| compound | symmetry | system | functional | remark | activation energy for Ti-vacancy-mediated diffusion at equilibrium under Ti-rich conditions, referenced to the most stable site [eV] | equilibrium activation energy Q for diffusion via Ti vacancies in the C-rich limit, measured from its lowest-energy site [eV] |
|---|---|---|---|---|---|---|
| cubic TiC | Fm-3m | solute Na atoms, element-rich limits at μ_i = μ_i(pure element) or where a vacancy formation energy reaches zero, other compounds neglected | PBEsol on r2SCAN geometries | the same calculation in r2SCAN missed its lab check; this route is in doubt | 7.09 | 6.42 |